Calculated properties

harmonic transition-state theory on rev-vdW-DF2 predicts that the reaction Ru(Me-amd)(CO)2* → Ru(Me-amd)(CO)* + CO* on Ru(10-11) (Me-amd: N,N'-dimethylacetamidinate) (remark: this method missed its lab check on barriers; close to its periodic image, so may depend on the cell's size) has a log10 of the reverse rate constant in s⁻¹ at 300 °C, per site at unit coverages of 7.8.
r2SCAN-D4//ωB97X-D3(BJ) predicts that the gas-phase ion-pair formation e⁻ + SiI(OMe) → Si(OMe)⁺ + I⁻ + e⁻ (remark: not checked against measurements) has a thermodynamic energy threshold E_thr at 0 K of 6.54 eV.
scalar-relativistic r2SCAN gives a free pair of neutral nickel and zirconium atoms (spin treatment: unrestricted, state: lowest found) a 2M_S at R = 0.25 Å of 0.00, a 2M_S at R = 0.3 Å of 0.00, a 2M_S at R = 0.35 Å of 0.00, a 2M_S at R = 0.4 Å of 0.00, a 2M_S at R = 0.45 Å of 0.00 and a 2M_S at R = 0.5 Å of 0.00.
DFT (PBEsol) predicts that Be-alloyed rock-salt MgO containing 3 Be in place of Mg per 16 formula units (one special quasirandom structure, stress-free geometry, space group P1, pseudocubic a ≤ b ≤ c, mechanically clamped single domain at 0 K) (remark: not checked against measurements; r2SCAN+rVV10 misses the rise in permittivity seen in real (Be,Mg)O films) has an effective dielectric constant along the b axis over a ±1 MV/cm field range of 10.8, a change in polarization along b on applying 1 MV/cm of 0.87 μC/cm² and a stored energy density U under an electric field of 1 MV/cm along b of 0.43 J/cm³.
r2SCAN+rVV10 with PBEsol's Born charges and ε∞ predicts that Al-substituted anatase TiO₂ with 4 Al on the Ti sublattice and 2 vacancies on the O sublattice per 12 f.u. (SQS, no configurational averaging, zero-stress cell, space group: P1, axes: ideal anatase, a ≤ b, single domain, strain-clamped, 0 K) (remark: this method missed its lab check) has a smallest eigenvalue of the static dielectric tensor of 12.8, a second-largest principal static dielectric constant of 14.5 and a largest principal component of the total (electronic + ionic) static dielectric tensor of 17.6.
r2SCAN+rVV10 predicts that the reaction HF(g) → F(surface) + 1/2 H2(g) on clean NiAl(110) surface after uptake of 26.0 F atoms/nm² (0.92 nm² slab cell) (remark: this method missed its lab check; a rebuilt layer, which a real surface needn't reach) has a mean ΔE_rxn from zero up to this coverage of -1.69 eV.
optB88-vdW//rev-vdW-DF2 gives conversion of the ring species cyclo[CH₂CH₂CH₂CH₂CHCH]* to cyclo[CH₂CH₂CH₂CHCHCH]* with release of H* onto Mo(110) (remark: not checked against measurements) an energy of reaction with all species adsorbed separately of -0.49 eV.
DFT (r2SCAN) gives a Ga atom (neighbours O at 1.83, 1.86 and 1.87 Å; H at 1.55 Å; nearest metal Ga at 3.04 Å; 1.55 Å from the defect) at an O vacancy holding one H (charge -1; as H on metal; the missing O was bonded to 3 Ga; nearest metals Ga at 1.3 Å, Ga at 1.6 Å, Ga at 2.6 Å, Ga at 3.5 Å and Ga at 3.5 Å) in Ga₂O₃ (amorphous) (remark: such values missed their lab check; a learned potential made the glass; metals trap two of the electrons, and in HSE06 such forms are almost never as stable as charge +1) a C_Q (e²qQ/h) of ⁷¹Ga of 15.1 MHz and a quadrupolar asymmetry of 0.88.
ωB97M-V//ωB97X-D3(BJ) gives the gas-phase dissociative ionization e⁻ + BH2(SMe) → BH(SMe)⁺ + H + 2 e⁻ (remark: not checked against measurements) a thermodynamic energy threshold E_thr at 0 K of 11.47 eV.
r2SCAN+rVV10 gives an O atom (in CO; bonded to C) of reacted Mo(CO)6 (split into C5MoO5 (on Ge) and CO (on Ge)) on bare Ge(100), with buckled dimers (p(2×2)) (coverage 0.78 per nm²) (remark: other products may be lower) a bond length d(O-C) of 1.14 angstrom and a z coordinate relative to the highest non-hydrogen atom of the slab without adsorbate of 2.0 angstrom.
LAK on r2SCAN geometries gives an In atom (neighbours O at 2.07, 2.08, 2.21, 2.27, 2.31 and 2.37 Å; nearest metal Zn at 3.06 Å; 4.49 Å from the defect) at an O vacancy (charge +1; the missing O was bonded to 1 In, 1 Ga and 1 Zn; nearest metals Ga at 1.6 Å, Zn at 1.8 Å, In at 2.0 Å, Zn at 3.4 Å and In at 3.4 Å) in melt-quenched amorphous InGaZnO₄ (quench rate 3 K/ps) (remark: a learned potential made the glass; this form is never the stable one in HSE06) a s-orbital spin population in the atom's PAW sphere of 0.004 electrons, a p-orbital spin population in the atom's PAW sphere of 0.003 electrons and an on-site d spin population (PAW sphere) of 0.001 electrons.
PBE0-D3(BJ) on r2SCAN+rVV10 geometries predicts that one CO2 molecule in amorphous phase of Si₄O₅N₂ (bottleneck geometry for a single cell: centre to nearest atom of the empty glass 1.88 Å, ring composition 8 Si, 3 N and 5 O, shortest guest–glass separation C···O 2.39 Å) (remark: not checked against measurements; a learned potential made the glass; for the intact gas, which may also react with the glass) has a permeation barrier (highest point on the lowest-barrier path through the glass, relative to the free gas) of 1.11 eV and an energy barrier for diffusion along the easiest path through the glass (highest point minus lowest-energy site) of 1.34 eV.
r2SCAN ΔSCF predicts that a hydroxyl's O at interstitial H (charge -1; with two electrons trapped on metals) in In-Zn-O in the amorphous phase (In:Zn at. ratio 2:1) (remark: a learned potential made the glass; without the cell's charged background, about 0.2 eV higher per unit of positive charge; most sites may ionize in a larger cell; some sites aren't minima in HSE06; most sites include a lasting rearrangement of the glass; most sites are probably less stable than at charge +1) has an average O 1s binding energy shift of 8 sites with respect to the O average in the defect-free film of 0.98 eV, an O 1s core-level binding energy shift relative to the O average in the defect-free film (minimum over 8 sites) of 0.55 eV and a highest O 1s core-level shift among 8 sites, relative to the mean O 1s binding energy of the defect-free film of 1.33 eV.
DFT (r2SCAN) gives hydrogen interstitial defect in amorphous In-Ga-Zn oxide of metal composition In:Ga:Zn = 3:1:2 (charge: -1, H–Zn bond: 1.78 Å, H–In bond: 1.81 Å, nearest O to H: 2.22 Å) (remark: a learned potential made the glass; this method's wavenumbers just missed their lab check) an ω_max of H (harmonic) of 1628 cm^-1 and a q_Bader(H) of -0.44 e.
r2SCAN ΔSCF on r2SCAN+rVV10 geometries gives an O atom (in CO; bonded to C; accepting an H bond from N) of reacted CO (turned into CH2NO (with NH2 from the slab, on Si)) on silicon (100) surface (2×1) whose dimers each carry one hydrogen atom and one NH₂ group, with all the groups on the same side of the row (adsorbate coverage of 0.85 per nm²) (remark: not checked against measurements; other products may be lower) an initial-state contribution to the O 1s core-level shift relative to O bonded to C in gas-phase CO of -3.78 eV.
PBE0-D3(BJ)//ωB97X-D3(BJ) predicts that the gas-phase dissociative ionization e⁻ + NiCl2(NH3) → NiCl(NH3)⁺ + Cl + 2 e⁻ (remark: not checked against measurements) has a thermodynamic energy threshold E_thr at 0 K of 11.08 eV.
rev-vdW-DF2 predicts that Pt in place of one Al atom in the top plane of the Al/Co-terminated CoAl(110) surface has a z(Pt) − z(top atoms of clean surface) of -0.02 angstrom, an off-center displacement of Pt of 0.02 angstrom, a shortest Pt–Co distance of 2.50 angstrom, a shortest Pt–Al distance of 2.74 angstrom, a Bader charge of the platinum atom of -1.01 e and a largest host-lattice atomic displacement u_max of 0.10 angstrom.
DFT (r2SCAN) predicts that polar orthorhombic (Pca21) HfO2 with Sc on 12.5% of the cation sites and compensating vacancies on 3.12% of the O sites (stress-free, one quasi-random Hf28Sc4O62 cell, uniform polarization reversal with the polar and spacer layers swapping roles) (remark: not checked against measurements) has a polarization reversal barrier of 61.0 meV per formula unit, an energy of the switched state referenced to the as-built state, dopants staying on the same sites of 26.8 meV per formula unit and a P_s = ΔP/2 along the c axis of 43.6 μC/cm².
r2SCAN+rVV10 predicts that bis(dimethylamino)dimethylsilane adsorbed on AlN(0001) with three NH₂ and one NH₃ per four surface Al atoms (in-plane cell area 1.00 nm²) (remark: the polar slab has an unscreened field) has a Δμ per cell on adsorption (positive for positive end outward) of 0.11 e Å, a ZPVE contribution to the adsorption energy of 0.03 eV and an entropy change on adsorption (harmonic approximation, 250 °C, 1 bar) of -185 J/(mol K).
HSE06-D3(BJ)//r2SCAN+rVV10 predicts that pentanenitrile adsorbed on amorphous Al₂O₃ surface bearing 7.2 OH groups per nm² (in-plane cell area 1.11 nm²) (remark: not checked against measurements; one patch of a glass that a learned potential made; the slab has a lower form) has a molecular adsorption energy (negative if bound) of -1.17 eV.
optB88-vdW//rev-vdW-DF2 predicts that an adlayer of atomic N on Pt(111) (1.29 nm² cell) has an adsorbate formation energy averaged over the layer, 0.8 nm⁻², with the chemical potential set by N₂(g) of 0.25 eV, an adsorbate formation energy averaged over the layer, 2.3 nm⁻², with the chemical potential set by N₂(g) of 0.31 eV, an adsorbate formation energy averaged over the layer, 4.7 nm⁻², with the chemical potential set by N₂(g) of 0.52 eV, an adsorbate formation energy averaged over the layer, 5.4 nm⁻², with the chemical potential set by N₂(g) of 0.57 eV, an adsorbate formation energy averaged over the layer, 7.0 nm⁻², with the chemical potential set by N₂(g) of 0.78 eV and an adsorbate formation energy averaged over the layer, 9.3 nm⁻², with the chemical potential set by N₂(g) of 1.08 eV.
scalar-relativistic LDA gives a free pair of neutral manganese and cesium atoms (lowest state identified, atoms colliding head-on, vs. initial relative kinetic energy) (remark: not checked against measurements) a distance of closest approach at 1 eV of 2.147 angstrom, a distance of closest approach at 3 eV of 1.913 angstrom, a distance of closest approach at 10 eV of 1.636 angstrom, a distance of closest approach at 30 eV of 1.388 angstrom, a distance of closest approach at 100 eV of 1.102 angstrom and a distance of closest approach at 300 eV of 0.864 angstrom.
DFT (r2SCAN) gives interstitial O in amorphous Ga-Zn oxide (Ga:Zn = 1:5) (at a site where it rests at charge 0 as a peroxide ion, with O bonded to Zn at 2.03 Å, Zn at 2.04 Å, and O bonded to Zn at 1.90 Å, Zn at 2.16 Å, Fermi level at the conduction band minimum, against ½O2) (remark: a learned potential made the glass; not checked against measurements, and a related check on crystals missed; one site in one model) a formation energy in charge state 0 of 0.73 eV and a formation energy in charge state -2 of -1.58 eV.
hybrid DFT (HSE06) gives interstitial molecular O₂ in amorphous gallium zinc oxide (Ga:Zn = 2:1) (void-adjacent site where it sits as triplet O₂ in charge state 0, neither O bonded to a metal) (remark: a learned potential made the glass; not checked against measurements, and a related check on crystals missed; one site in one model) a (2-/0) defect level below the bottom of the conduction band of 0.65 eV, a (-/0) defect level below the bottom of the conduction band of 0.85 eV and a (2-/-) defect level below the bottom of the conduction band of 0.45 eV.
B3LYP-D4/C-PCM predicts that the first transition state in the aqueous cleavage of the Al-O bond of Al(OH)2(H2O)-OSi(OH)3 (a cluster model of a silicate of Al) by F⁻ (3 further explicit waters, etchant at 1 mol/L, a path on which the metal first binds the new group; at this point: Al-F forms) has an Al–O(leaving group) distance of 1.748 angstrom, an imaginary frequency magnitude of 101 cm^-1, an Al···F distance for the bond being formed of 2.756 angstrom and an attack angle relative to the bond to the leaving group of 84 degrees.
RPBE//rev-vdW-DF2 gives Si₂* dissociation into 2 Si* on the Al/Sc-terminated Al₃Sc(111) surface (remark: not checked against measurements) an energy of reaction with all species adsorbed separately of -0.68 eV.
DD-RSH-CAM predicts that a Cr atom occupying a Ga lattice site (CrGa) in gallium antimonide (remark: an unsure finite-size correction; spin-orbit coupling matters here, and is left out; may be too deep; less sure for a partly filled d or f shell; this method missed its lab check) has a (-/0) defect level above the top of the valence band of 0.22 eV and a (-/0) defect level below the bottom of the conduction band of 0.79 eV.
scalar-relativistic r2SCAN gives an isolated pair of neutral Co and Ta atoms (lowest electronic state found) a HOMO energy at 0.3 Å of -4.47 eV, a HOMO energy at 0.35 Å of -6.24 eV, a HOMO energy at 0.4 Å of -6.04 eV, a HOMO energy at 0.45 Å of -5.11 eV, a HOMO energy at 0.5 Å of -4.59 eV and a HOMO energy at 0.6 Å of -3.88 eV.
ωB97M-V/C-PCM//B3LYP-D4 gives the aqueous cleavage of the Ge-O bond of Ge(OH)3-OGeH3 (a cluster model of GeO2) by HF with H3O⁺ (3 further explicit waters, etchant at 1 mol/L, its parts already together, associative path) (remark: this method missed its lab check; the change with temperature is unreliable) a log10 of the per-bond transition state theory rate in s⁻¹ at 80 °C with 1 M preformed etchant complex of 4.6.
DFT (LDA) predicts that w-AlN:(Be,O) with Be substituting 8.33% of cations and O substituting 8.33% of anions (zero external stress, single Al₄₄Be₄N₄₄O₄ SQS cell, concerted ferroelectric switching via layered hexagonal geometry) (remark: the same calculation in r2SCAN+rVV10 missed its lab check; real films switch at far lower fields) has an intrinsic switching field from the maximum slope of the energy path, forward of 26.7 MV/cm and an ideal coercive field from the steepest point of the switching energy profile, backward of 26.1 MV/cm.
HSE06 on r2SCAN+rVV10 geometries gives monoclinic ZrO₂, space group P21/c, with Ti substituted on 25% of the cation sublattice (fully relaxed Zr₂₄Ti₈O₆₄ supercell, one special quasi-random structure) (remark: not checked against measurements) a calculated band gap (counting any defect levels) of 4.37 eV.
ωB97X-D3(BJ) predicts that gaseous Sb(OEt)3⁻ (doublet, anion of: triethoxoantimony) has a stockholder (Hirshfeld) charge on Sb of 0.26 e, a least positive Hirshfeld charge on one ethoxo ligand of -0.47 e, a most positive Hirshfeld charge on one ethoxo ligand of -0.32 e, a Hirshfeld spin on Sb of 0.76, a lowest Hirshfeld spin population on one ethoxo ligand of 0.06 and a highest Hirshfeld spin population on one ethoxo ligand of 0.10.